DFT results

DFT-r2SCAN gives SrCaBN2I (R3m) a net magnetization of 0.00 Bohr magnetons per atom.
r2SCAN+rVV10 gives Ag2CdSiTeSe3 (Cm) a net magnetization of 0.00 Bohr magnetons per atom.
r2SCAN+U predicts that rhombohedral MoO3 (molybdic anhydride) (R3) has a net magnetization of 0.00 Bohr magnetons per atom.
DFT-r2SCAN gives GdHf3Ti8O23Cl (P1) (remark: the magnetic order is undecided) a net magnetization of 0.19 Bohr magnetons per atom.
DFT-r2SCAN predicts that hexagonal CuYSi (P63/mmc) has a net magnetization of 0.00 Bohr magnetons per atom.
r2SCAN+rVV10 gives Cs2InBTe5 (Cc) a net magnetization of 0.00 Bohr magnetons per atom.
DFT-r2SCAN predicts that quadruple perovskite Mn4Cu3CeO12 has a net magnetization of 0.51 Bohr magnetons per atom.
r2SCAN+rVV10 gives tetragonal ZnAg2SiS4 (I-42m) a net magnetization of 0.00 Bohr magnetons per atom.
DFT-r2SCAN predicts that tetragonal Zr2Al2S2F7 (I4/mmm) has a net magnetization of 0.00 Bohr magnetons per atom.
r2SCAN+U gives orthorhombic GeMoO4 (Cmmm) a net magnetization of 0.00 Bohr magnetons per atom.
DFT-r2SCAN predicts that orthorhombic TaTi2N3 (Immm) has a net magnetization of 0.00 Bohr magnetons per atom.
DFT-r2SCAN gives orthorhombic ZrGd2O5 (Cmcm) a net magnetization of 0.00 Bohr magnetons per atom.
r2SCAN+rVV10 predicts that monoclinic SnK2CsBS5 (C2/c) has a net magnetization of 0.00 Bohr magnetons per atom.
DFT-r2SCAN predicts that rhombohedral Pt9Sc7Ca3 (R3m) has a net magnetization of 0.00 Bohr magnetons per atom.
DFT-r2SCAN gives trigonal Cu3Ba (P-3) a net magnetization of 0.00 Bohr magnetons per atom.
HSEsol predicts that tetragonal Be7Cu16CaGe8Te32 (P-4) has a net magnetization of 0.00 Bohr magnetons per atom.
DFT-r2SCAN predicts that rhombohedral GdAlO3 (gadolinium orthoaluminate) (R-3c) has a net magnetization of 0.00 Bohr magnetons per atom.
DFT-r2SCAN gives hexagonal Si6N7 (P6/m) a net magnetization of 0.00 Bohr magnetons per atom.
r2SCAN+U gives monoclinic TaTi2O6 (C2/m) a net magnetization of 0.00 Bohr magnetons per atom.
DFT-PBEsol gives MgZn2N2 (P-3m1) a net magnetization of 0.00 Bohr magnetons per atom.
r2SCAN+U predicts that triclinic W2MnKO8 (P-1) has a net magnetization of 0.00 Bohr magnetons per atom.
r2SCANh gives triclinic Sn6Hg5Cu12BPSe18S5 (P1) a net magnetization of 0.00 Bohr magnetons per atom.
DFT-r2SCAN gives orthorhombic AlPdSc (Pnma) a net magnetization of 0.00 Bohr magnetons per atom.
DFT-r2SCAN gives tetragonal Al47LaSi16 (I4/mmm) a net magnetization of 0.00 Bohr magnetons per atom.
DFT-r2SCAN gives tetragonal Hf3Y5N8 (P4/mmm) a net magnetization of 0.00 Bohr magnetons per atom.
DFT-r2SCAN gives Mo3N2 (R-3m) a net magnetization of 0.00 Bohr magnetons per atom.
r2SCAN+rVV10 predicts that monoclinic Sc2CuTlSeS3 (P2/m) has a net magnetization of 0.00 Bohr magnetons per atom.
DFT-r2SCAN predicts that triclinic Fe3Ba3N5 (P-1) has a net magnetization of 0.00 Bohr magnetons per atom.
r2SCAN0 gives orthorhombic Ca2Sr2Ba2RbH5S4 (Ccce) a net magnetization of 0.00 Bohr magnetons per atom.
rev-vdW-DF2 predicts that orthorhombic ordered W0.5Mo0.5S2 (Pmma) has a net magnetization of 0.00 Bohr magnetons per atom.
r2SCAN+rVV10 predicts that KCa2YTe4 (Cmmm) has a net magnetization of 0.00 Bohr magnetons per atom.
DFT-r2SCAN gives α-AgVO3 (C2/c) a net magnetization of 0.00 Bohr magnetons per atom.